crystal, symmetry, case, method, remark, result
"hydroxylated monoclinic ZrO2(001), with 7.5 bridging OH per nm²", -, "reaction O-H* + Zr(NMe2)4 → O-Zr(NMe2)3* + HNMe2 (first ligand exchange), 1.07 nm² cell", RPBE//r2SCAN+rVV10, not checked against measurements; includes a rearrangement after desorption; other bonds change too, desorption energy of the gaseous product -0.47 eV
amorphous SiO2 surface bearing 4.1 OH groups per nm², -, "reaction O-[C4H12NSi]* + Zr(NMe2)4 → O-Zr(NMe2)3* + [C4H12NSi]NMe2 (Zr(NMe2)4 = tetrakis(dimethylamido)zirconium) at a full inhibitor layer of bis(dimethylamino)dimethylsilane (bound by SiMe2(NMe2)2 + H* → SiC4H12N* + C2H7N; 2.1 per nm²), less one molecule per cell,, 1.45 nm² supercell, gas pressure 10 Pa", transition-state theory on optB88-vdW//r2SCAN+rVV10, not checked against measurements; one patch of a glass that a learned potential made; the reference layer relaxed to a lower form; the slab has a lower form; with estimated vibrations, log10 of the rate constant of the reaction from the adsorbed state in s⁻¹ (250 °C) -4.4
"atomic O adsorbed on Ge(100)-(2×1), with one Cl on each dimer atom", -, at an adsorbate coverage of 0.78 per square nanometre, RPBE-D3//r2SCAN+rVV10, not checked against measurements; a bond of the surface opens, adsorption energy (negative if bound) -5.08 eV; adsorption energy (against half a free O2 molecule) -2.19 eV
alpha-ThSi2-type lanthanum disilicide, "I41/amd, no. 141", r2SCAN-relaxed structure, PBEsol + Boltzmann transport with a constant relaxation time, the same calculation in r2SCAN missed its lab check on Hall coefficients for a constant mean free path, ordinary weak-field Hall coefficient at 295 K (negative if electron-like) (field along a) -2.83 ×10⁻¹⁰ m³/C; ordinary weak-field Hall coefficient at 295 K (negative if electron-like) (field along c) 0.786 ×10⁻¹⁰ m³/C; ordinary weak-field Hall coefficient at 295 K (negative if electron-like) (averaged over directions) -1.63 ×10⁻¹⁰ m³/C
HF on clean Re(0001), -, "molecular adsorption, coverage 0.95 nm⁻²", r2SCAN+rVV10, this method missed its lab check, adsorption energy (negative if bound) -0.33 eV
Cr adsorbed on free-standing single-layer 2H-MoSe2, -, -, rev-vdW-DF2, not checked against measurements, formation energy when neutral (from bcc Cr) 3.19 eV
Si (elemental silicon), -, "(N(Si)–Va(Si)) defect complex, most stable configuration of each charge state", DFT (r2SCAN), -, "relaxation volume (charge +1, Fermi level at the valence band top) -27.9 Å³; relaxation volume (charge +1, Fermi level at the conduction band bottom) -30.7 Å³; slope of the formation energy with tensile biaxial strain in the (001) plane (charge +1, Fermi level at the valence band top) 214 meV/%; slope of the formation energy with tensile strain under uniaxial stress along [110] (charge +1, Fermi level at the valence band top, minimum over orientations) 3 meV/%; slope of the formation energy with tensile strain under uniaxial stress along [110] (charge +1, Fermi level at the valence band top, maximum over orientations) 197 meV/%"
amorphous HfO2 with 6.7 OH per nm², -, "reaction C3H9Si* + H2 → C3H10Si + H* at a full inhibitor layer of (dimethylamino)trimethylsilane (bound by SiMe3(NMe2) + H* → SiC3H9* + C2H7N; 2.5 per nm²), 1.19 nm² cell", r2SCAN+rVV10, one patch of a glass that a learned potential made, Si-H distance at the transition state (a bond that the reaction forms) 1.78 Å; H-O distance at the transition state (a bond that the reaction forms) 1.06 Å; H-H distance at the transition state (a bond that the reaction breaks) 1.25 Å; Si-O distance at the transition state (a bond that the reaction breaks) 1.84 Å; lower bound on the transition state's imaginary frequency 546 cm-1
the gas-phase ion-pair formation e⁻ + PH2(OEt) → PH(OEt)⁺ + H⁻ + e⁻, -, -, PBE0-D3(BJ)//ωB97X-D3(BJ), not checked against measurements, thermochemical threshold energy at 0 K 10.39 eV
HfZrO4 (hafnium zirconate), "Pc, no. 7", "Ga(Hf) center, M_tot = 1 μ_B at q = -2, M_tot = 0 μ_B at q = -3", DFT (r2SCAN), one charge is never the lowest (negative U); the same atoms are lower as another defect, mass-weighted displacement ΔQ between the charge states (-2/-3) 5.02 amu^½ Å; largest displacement of an atom between the charge states (-2/-3) 0.44 Å
a-Si3N4 with 4.3 NH2/nm² and 4.3 NH/nm², -, "reaction N-[C4H8O]* + HfI4 → N-HfI3* + [C4H8O]I* at a full inhibitor layer of butanal (bound by butanal → C4H8O*; 0.9 per nm²), 1.16 nm² supercell, gas pressure 10 Pa", transition-state theory on optB88-vdW//r2SCAN+rVV10, not checked against measurements; an unconfirmed saddle; its edge-sharing tetrahedra may be unusually reactive; one patch of a glass that a learned potential made; the slab has a lower form; with estimated vibrations, log10 of the rate constant of the reaction from the adsorbed state in s⁻¹ (250 °C) 3.5
fcc Rh(111) with one surface Rh vacancy per cell, -, surface unit cell of area 100 Å², LAK + Boltzmann transport, the same calculation in r2SCAN missed its lab check, "diffuseness 1 - p of electron scattering (share of drift momentum lost, 0 if specular) 0.811; added resistivity times thickness per surface of a thick film 4.20 μΩ cm nm; diffuse-scattering cross-section per defect 15.7 Å²; rise in resistivity times thickness over the clean surface's, scaled to one defect per nm² 0.81 μΩ cm nm"
boron incorporated at one Si lattice site 4.6 Å beneath the NiSi2(111) surface (Si-terminated), -, -, rev-vdW-DF2, -, height of B above the clean surface's top atoms -4.68 Å; displacement of B from the lattice site 0.07 Å; distance from B to the nearest Ni 2.26 Å; distance from B to the nearest Si 2.64 Å; Bader charge of B -0.13 e; largest displacement of a host atom 0.11 Å
single Cu atom on free-standing monolayer 1H-MoS2 doped with O at both S sites of one column, -, -, HSE06+rVV10 on r2SCAN+rVV10 geometries, the same calculation in r2SCAN+rVV10 missed its lab check; a site away from the opening is lower, "binding energy (at its deepest site, against the free atom, positive if bound) 1.32 eV; energy relative to an adatom on the pristine sheet (at its deepest site) 0.05 eV"
isolated neutral C–Si atom pair, -, "lowest state found, head-on (180° c.m. scattering), c.m. energies", scalar-relativistic Hartree-Fock, not checked against measurements, distance of closest approach (at 1000 eV) 0.2893 Å; distance of closest approach (at 3000 eV) 0.1605 Å
the third transition state in the aqueous cleavage of the Si-Si bond of SiH(OH)2-SiH3 (a cluster model of silicon) by HF2⁻, -, "3 further explicit waters, etchant at 1 mol/L, associative path; at this point: H transfer", B3LYP-D4/C-PCM, -, Si-Si distance (bond to the leaving group) 4.082 Å; magnitude of the imaginary frequency 945 cm-1